formula, case, theory, Hirshfeld partial charge on the Sc atom of the first product [e], internuclear distance R(H–H) of the bond created in the second product [Å], Mayer bond index for the second product's new H-H bond
gas-phase abstraction Sc(Me-amd)3 + H → Sc(CH3NC(CH2)NCH3)(Me-amd)2 + H2, "Me-amd: N,N'-dimethylacetamidinate", ωB97X-D3(BJ), 0.52, 0.76, 1.00